Computed values

Task: estimate the GGA-PBEsol result for Ca2Hg (Pnma) (DFT-r2SCAN optimised structure, b0 < a0 < c0).
Answer: ballistic conductance per unit area across the (001) plane 0.256 ×10¹⁵ S/m², ballistic conductance per unit area across the (100) plane 0.269 ×10¹⁵ S/m², ballistic conductance per unit area across the (010) plane 0.437 ×10¹⁵ S/m², ballistic conductance per unit area across the (110) plane 0.402 ×10¹⁵ S/m², ballistic conductance per unit area across the (101) plane 0.270 ×10¹⁵ S/m² and ballistic conductance per unit area across the (011) plane 0.412 ×10¹⁵ S/m²

Task: estimate the GGA-PBEsol result for CsCl-type MgRh (Pm-3m) (r2SCAN structure).
Answer: ballistic conductance per unit area across the (001) plane 0.967 ×10¹⁵ S/m², ballistic conductance per unit area across the (110) plane 0.977 ×10¹⁵ S/m² and ballistic conductance per unit area across the (111) plane 1.01 ×10¹⁵ S/m²

Q: What does r²SCAN with spin–orbit coupling give for Li2PtGa (F-43m) (remark: not checked against measurements)?
A: The ballistic conductance per unit area across the (001) plane is 0.863 ×10¹⁵ S/m², the ballistic conductance per unit area across the (110) plane is 0.825 ×10¹⁵ S/m², the ballistic conductance per unit area across the (111) plane is 0.825 ×10¹⁵ S/m² and the average Sharvin conductance per unit area over all plane orientations is 0.838 ×10¹⁵ S/m².

Task: estimate the LAK result for LaRuSi3 (I4mm) (r2SCAN structure).
Answer: ballistic conductance per unit area across the (001) plane 0.525 ×10¹⁵ S/m², ballistic conductance per unit area across the (100) plane 0.395 ×10¹⁵ S/m², ballistic conductance per unit area across the (110) plane 0.379 ×10¹⁵ S/m², ballistic conductance per unit area across the (101) plane 0.420 ×10¹⁵ S/m² and ballistic conductance per unit area across the (111) plane 0.396 ×10¹⁵ S/m²

Task: estimate the r²SCAN result for Y3Ir (Pnma) (crystal structure from r2SCAN, cell edges c, a, b in order of increasing length).
Answer: ballistic conductance per unit area across the (001) plane 0.247 ×10¹⁵ S/m², ballistic conductance per unit area across the (100) plane 0.227 ×10¹⁵ S/m², ballistic conductance per unit area across the (010) plane 0.227 ×10¹⁵ S/m², ballistic conductance per unit area across the (110) plane 0.224 ×10¹⁵ S/m², ballistic conductance per unit area across the (101) plane 0.234 ×10¹⁵ S/m² and ballistic conductance per unit area across the (011) plane 0.243 ×10¹⁵ S/m²

Task: estimate the r²SCAN with spin–orbit coupling result for Sc2Au2Sn (P4/mbm) (r2SCAN lattice parameters and atomic positions).
Answer: ballistic conductance per unit area across the (001) plane 0.624 ×10¹⁵ S/m², ballistic conductance per unit area across the (100) plane 0.211 ×10¹⁵ S/m², ballistic conductance per unit area across the (110) plane 0.207 ×10¹⁵ S/m², ballistic conductance per unit area across the (101) plane 0.584 ×10¹⁵ S/m² and ballistic conductance per unit area across the (111) plane 0.553 ×10¹⁵ S/m²

Q: What does LAK give for YPd2Si2 (I4/mmm) (remark: not checked against measurements)?
A: The ballistic conductance per unit area across the (001) plane is 0.822 ×10¹⁵ S/m², the ballistic conductance per unit area across the (100) plane is 0.560 ×10¹⁵ S/m², the ballistic conductance per unit area across the (110) plane is 0.543 ×10¹⁵ S/m², the ballistic conductance per unit area across the (101) plane is 0.623 ×10¹⁵ S/m², the ballistic conductance per unit area across the (111) plane is 0.569 ×10¹⁵ S/m² and the average Sharvin conductance per unit area over all plane orientations is 0.665 ×10¹⁵ S/m².

Q: What does r²SCAN give for LiPdIn2 (Fm-3m) (remark: not checked against measurements)?
A: The ballistic conductance per unit area across the (001) plane is 0.604 ×10¹⁵ S/m², the ballistic conductance per unit area across the (110) plane is 0.614 ×10¹⁵ S/m², the ballistic conductance per unit area across the (111) plane is 0.640 ×10¹⁵ S/m² and the average Sharvin conductance per unit area over all plane orientations is 0.620 ×10¹⁵ S/m².

Q: What does GGA-PBEsol give for ε1-Cu3Ge (r²SCAN geometry, a < c < b setting)?
A: The ballistic conductance per unit area across the (111) plane is 0.788 ×10¹⁵ S/m².

Q: What does LAK give for δ-AuSn (P63/mmc) (r2SCAN structure)?
A: The ballistic conductance per unit area across the (0001) plane is 0.683 ×10¹⁵ S/m², the ballistic conductance per unit area across the (10-10) plane is 0.689 ×10¹⁵ S/m², the ballistic conductance per unit area across the (11-20) plane is 0.700 ×10¹⁵ S/m² and the ballistic conductance per unit area across the (10-11) plane is 0.665 ×10¹⁵ S/m².

Task: estimate the HSE result for B19 MoRh (Pmma) (remark: not checked against measurements; the lattice has imaginary phonons at 295 K in one or more functionals).
Answer: ballistic conductance per unit area across the (001) plane 0.957 ×10¹⁵ S/m², ballistic conductance per unit area across the (100) plane 1.06 ×10¹⁵ S/m², ballistic conductance per unit area across the (010) plane 1.28 ×10¹⁵ S/m², ballistic conductance per unit area across the (110) plane 1.29 ×10¹⁵ S/m², ballistic conductance per unit area across the (101) plane 1.08 ×10¹⁵ S/m² and ballistic conductance per unit area across the (011) plane 1.25 ×10¹⁵ S/m²

Q: What does HSE give for Ti2Pd3 (Cmcm) (r2SCAN structure, axes c < b < a)?
A: The ballistic conductance per unit area across the (111) plane is 0.456 ×10¹⁵ S/m².

Q: What does GGA-PBEsol give for SnP (I4mm) (r2SCAN lattice parameters and atomic positions)?
A: The ballistic conductance per unit area across the (001) plane is 0.235 ×10¹⁵ S/m², the ballistic conductance per unit area across the (100) plane is 0.782 ×10¹⁵ S/m², the ballistic conductance per unit area across the (110) plane is 0.675 ×10¹⁵ S/m², the ballistic conductance per unit area across the (101) plane is 0.666 ×10¹⁵ S/m² and the ballistic conductance per unit area across the (111) plane is 0.632 ×10¹⁵ S/m².

Q: What does HSE give for BaPdSn3 (I4mm) (r2SCAN structure)?
A: The ballistic conductance per unit area across the (001) plane is 0.298 ×10¹⁵ S/m², the ballistic conductance per unit area across the (100) plane is 0.407 ×10¹⁵ S/m², the ballistic conductance per unit area across the (110) plane is 0.402 ×10¹⁵ S/m², the ballistic conductance per unit area across the (101) plane is 0.401 ×10¹⁵ S/m² and the ballistic conductance per unit area across the (111) plane is 0.398 ×10¹⁵ S/m².

Task: estimate the LAK result for Zr5CuSb3 (P63/mcm) (r2SCAN structure).
Answer: ballistic conductance per unit area across the (0001) plane 0.458 ×10¹⁵ S/m², ballistic conductance per unit area across the (10-10) plane 0.219 ×10¹⁵ S/m², ballistic conductance per unit area across the (11-20) plane 0.223 ×10¹⁵ S/m² and ballistic conductance per unit area across the (10-11) plane 0.395 ×10¹⁵ S/m²

Q: What does LAK give for Y2Ru3Ge5 (Ibam) (crystal structure from r2SCAN, cell edges c, a, b in order of increasing length)?
A: The ballistic conductance per unit area across the (001) plane is 0.118 ×10¹⁵ S/m², the ballistic conductance per unit area across the (100) plane is 0.0797 ×10¹⁵ S/m², the ballistic conductance per unit area across the (010) plane is 0.0452 ×10¹⁵ S/m², the ballistic conductance per unit area across the (110) plane is 0.0710 ×10¹⁵ S/m², the ballistic conductance per unit area across the (101) plane is 0.114 ×10¹⁵ S/m² and the ballistic conductance per unit area across the (011) plane is 0.109 ×10¹⁵ S/m².

Task: estimate the HSE result for epsilon-Cu3Sn (Pmmn) (with lattice parameters ordered a < b) (remark: not checked against measurements).
Answer: ballistic conductance per unit area across the (111) plane 0.760 ×10¹⁵ S/m² and average Sharvin conductance per unit area over all plane orientations 0.753 ×10¹⁵ S/m²

Task: estimate the r²SCAN result for Mg2Ir5SiB2 (P4/mbm) (r2SCAN lattice parameters and atomic positions).
Answer: ballistic conductance per unit area across the (001) plane 0.371 ×10¹⁵ S/m², ballistic conductance per unit area across the (100) plane 0.224 ×10¹⁵ S/m², ballistic conductance per unit area across the (110) plane 0.216 ×10¹⁵ S/m², ballistic conductance per unit area across the (101) plane 0.362 ×10¹⁵ S/m² and ballistic conductance per unit area across the (111) plane 0.355 ×10¹⁵ S/m²

Q: What does GGA-PBEsol give for Lu3Ru (Pnma) (crystal structure from r2SCAN, cell edges c, a, b in order of increasing length)?
A: The ballistic conductance per unit area across the (001) plane is 0.203 ×10¹⁵ S/m², the ballistic conductance per unit area across the (100) plane is 0.176 ×10¹⁵ S/m², the ballistic conductance per unit area across the (010) plane is 0.240 ×10¹⁵ S/m², the ballistic conductance per unit area across the (110) plane is 0.200 ×10¹⁵ S/m², the ballistic conductance per unit area across the (101) plane is 0.195 ×10¹⁵ S/m² and the ballistic conductance per unit area across the (011) plane is 0.212 ×10¹⁵ S/m².

Task: estimate the r²SCAN with spin–orbit coupling result for CaPdIn4 (Cmcm) (r²SCAN geometry, a < c < b setting).
Answer: ballistic conductance per unit area across the (001) plane 0.427 ×10¹⁵ S/m², ballistic conductance per unit area across the (100) plane 0.516 ×10¹⁵ S/m², ballistic conductance per unit area across the (010) plane 0.382 ×10¹⁵ S/m², ballistic conductance per unit area across the (110) plane 0.513 ×10¹⁵ S/m², ballistic conductance per unit area across the (101) plane 0.493 ×10¹⁵ S/m² and ballistic conductance per unit area across the (011) plane 0.436 ×10¹⁵ S/m²

Q: What does r²SCAN with spin–orbit coupling give for AuCu3-type YIn3 (Pm-3m) (remark: not checked against measurements)?
A: The ballistic conductance per unit area across the (001) plane is 0.657 ×10¹⁵ S/m², the ballistic conductance per unit area across the (110) plane is 0.657 ×10¹⁵ S/m², the ballistic conductance per unit area across the (111) plane is 0.645 ×10¹⁵ S/m² and the average Sharvin conductance per unit area over all plane orientations is 0.658 ×10¹⁵ S/m².

Q: What does RPBE give for D022-TiGa3 (I4/mmm) (remark: not checked against measurements)?
A: The ballistic conductance per unit area across the (001) plane is 0.474 ×10¹⁵ S/m², the ballistic conductance per unit area across the (100) plane is 0.531 ×10¹⁵ S/m², the ballistic conductance per unit area across the (110) plane is 0.483 ×10¹⁵ S/m², the ballistic conductance per unit area across the (101) plane is 0.531 ×10¹⁵ S/m², the ballistic conductance per unit area across the (111) plane is 0.488 ×10¹⁵ S/m² and the average Sharvin conductance per unit area over all plane orientations is 0.506 ×10¹⁵ S/m².

Task: estimate the r²SCAN result for Li4Sr3Sb4 (Immm) (r2SCAN-relaxed structure, a < b < c) (remark: without dispersion, so weakly bound layers or chains may lie too far apart; its Fermi surface is small, so slight doping could change this greatly).
Answer: ballistic conductance per unit area across the (111) plane 0.0459 ×10¹⁵ S/m²

Q: What does GGA-PBEsol give for Nb3Ga2 (P4/mbm) (r2SCAN lattice parameters and atomic positions)?
A: The ballistic conductance per unit area across the (001) plane is 0.570 ×10¹⁵ S/m², the ballistic conductance per unit area across the (100) plane is 0.363 ×10¹⁵ S/m², the ballistic conductance per unit area across the (110) plane is 0.343 ×10¹⁵ S/m², the ballistic conductance per unit area across the (101) plane is 0.527 ×10¹⁵ S/m² and the ballistic conductance per unit area across the (111) plane is 0.496 ×10¹⁵ S/m².

Q: What does LAK give for Rh2Si (Pnma) (remark: not checked against measurements)?
A: The ballistic conductance per unit area across the (001) plane is 0.585 ×10¹⁵ S/m², the ballistic conductance per unit area across the (100) plane is 0.489 ×10¹⁵ S/m², the ballistic conductance per unit area across the (010) plane is 0.481 ×10¹⁵ S/m², the ballistic conductance per unit area across the (110) plane is 0.485 ×10¹⁵ S/m², the ballistic conductance per unit area across the (101) plane is 0.536 ×10¹⁵ S/m² and the ballistic conductance per unit area across the (011) plane is 0.523 ×10¹⁵ S/m².

Task: estimate the GGA-PBEsol result for In2Bi (P63/mmc) (r2SCAN structure) (remark: without dispersion, so weakly bound layers or chains may lie too far apart).
Answer: ballistic conductance per unit area across the (0001) plane 0.541 ×10¹⁵ S/m², ballistic conductance per unit area across the (10-10) plane 0.543 ×10¹⁵ S/m², ballistic conductance per unit area across the (11-20) plane 0.568 ×10¹⁵ S/m² and ballistic conductance per unit area across the (10-11) plane 0.585 ×10¹⁵ S/m²

Q: What does HSE give for YPd2Ga (Pnma) (r2SCAN-relaxed structure, c < b < a)?
A: The ballistic conductance per unit area across the (111) plane is 0.452 ×10¹⁵ S/m².

Q: What does HSE give for Heusler Pd2HfAl (Fm-3m) (r2SCAN lattice parameters and atomic positions) (remark: the lattice has imaginary phonons at 295 K in one or more functionals)?
A: The ballistic conductance per unit area across the (001) plane is 0.571 ×10¹⁵ S/m², the ballistic conductance per unit area across the (110) plane is 0.646 ×10¹⁵ S/m² and the ballistic conductance per unit area across the (111) plane is 0.693 ×10¹⁵ S/m².

Q: What does r²SCAN with spin–orbit coupling give for Y2CuGe6 (Amm2) (DFT-r2SCAN optimised structure, b0 < a0 < c0)?
A: The ballistic conductance per unit area across the (001) plane is 0.226 ×10¹⁵ S/m², the ballistic conductance per unit area across the (100) plane is 0.338 ×10¹⁵ S/m², the ballistic conductance per unit area across the (010) plane is 0.355 ×10¹⁵ S/m², the ballistic conductance per unit area across the (110) plane is 0.315 ×10¹⁵ S/m², the ballistic conductance per unit area across the (101) plane is 0.335 ×10¹⁵ S/m² and the ballistic conductance per unit area across the (011) plane is 0.352 ×10¹⁵ S/m².

Q: What does LAK give for CaPdSn (Pnma) (r2SCAN structure, axes b < a < c)?
A: The ballistic conductance per unit area across the (111) plane is 0.388 ×10¹⁵ S/m².

Task: estimate the HSE result for Ta2Se8I (I422) (r2SCAN structure) (remark: without dispersion, so weakly bound layers or chains may lie too far apart; this method found a gap on its coarse mesh, which may be false).
Answer: ballistic conductance per unit area across the (001) plane 0.125 ×10¹⁵ S/m², ballistic conductance per unit area across the (100) plane 0.00931 ×10¹⁵ S/m², ballistic conductance per unit area across the (110) plane 0.0104 ×10¹⁵ S/m², ballistic conductance per unit area across the (101) plane 0.0754 ×10¹⁵ S/m² and ballistic conductance per unit area across the (111) plane 0.0589 ×10¹⁵ S/m²

Q: What does GGA-PBEsol give for Pd8In2Se (P4/mmm) (r2SCAN structure)?
A: The ballistic conductance per unit area across the (001) plane is 0.178 ×10¹⁵ S/m², the ballistic conductance per unit area across the (100) plane is 0.258 ×10¹⁵ S/m², the ballistic conductance per unit area across the (110) plane is 0.249 ×10¹⁵ S/m², the ballistic conductance per unit area across the (101) plane is 0.254 ×10¹⁵ S/m² and the ballistic conductance per unit area across the (111) plane is 0.250 ×10¹⁵ S/m².